First-principles data

GeBiTe3 (#11), freestanding sheet, number of layers: 1 by r2SCAN+rVV10 (remark: doubtful) => N(E) within ~0.2 eV of E_F 0.421 states/eV per atom
YTiGe (#139), (1 0 0) surface, slab thickness = 6.0 Å by HSE12 => N(E) within ~0.2 eV of E_F 0.269 states/eV per atom, near-E_F spin polarization 20.95 %, largest atomic spin magnetic moment 1.718 μ_B
Au2GeBi2 (#2), (0 1 0) surface, slab thickness = 6.0 Å by DFT-HSE06 (remark: doubtful) => N(E) within ~0.2 eV of E_F 0.403 states/eV per atom
MgPd4Sn2 (R-3m), (0001) surface, 21.7 Å film by optB88-vdW => N(E) within ~0.2 eV of E_F 0.456 states/eV per atom
BaPt2Ga2 (#129), (1 0 0) surface, slab thickness = 8.9 Å by DFT-HSE06 => N(E) within ~0.2 eV of E_F 0.377 states/eV per atom
TiRuRhZn (#99), (1 1 0) surface, slab thickness = 4.3 Å by DFT-r2SCAN (remark: doubtful) => N(E) within ~0.2 eV of E_F 1.166 states/eV per atom
RhIn4 (P4/mmm), (001) surface, 12.0 Å film by DFT-PBEsol (remark: doubtful) => N(E) within ~0.2 eV of E_F 0.493 states/eV per atom
La3NiSn (#194) by DFT-PBEsol => N(E) within ~0.2 eV of E_F 1.085 states/eV per atom
In3B2PAs4 (#44), (0 1 0) surface, slab thickness = 7.6 Å by DFT-PBEsol => N(E) within ~0.2 eV of E_F 0.200 states/eV per atom
Sc2Zn2Al (#127), (1 0 0) surface, slab thickness = 13.4 Å by AM05 => N(E) within ~0.2 eV of E_F 0.791 states/eV per atom
SrPtIn (P213), (001) surface, 10.5 Å film by HISS => N(E) within ~0.2 eV of E_F 0.407 states/eV per atom
AgCuZn2 (#166) by vdW-DF-C09 => N(E) within ~0.2 eV of E_F 0.264 states/eV per atom, mean magnitude of the group velocity on the Fermi surface 11.33 10⁵ m/s
V3Mo2Ru (#65), (0 1 0) surface, slab thickness = 6.4 Å by SG4 => N(E) within ~0.2 eV of E_F 1.104 states/eV per atom
Ti6CoCu (#139), (1 0 0) surface, slab thickness = 4.2 Å by DFT-r2SCAN => N(E) within ~0.2 eV of E_F 1.127 states/eV per atom
PdAu4Ag3 (I4/mmm) by HSE12s => N(E) within ~0.2 eV of E_F 0.253 states/eV per atom
Pd5Ni (#155), (10-10) surface, slab thickness = 5.4 Å by DFT-HSE06 => N(E) within ~0.2 eV of E_F 0.413 states/eV per atom, near-E_F spin polarization -58.71 %, largest atomic spin magnetic moment 1.607 μ_B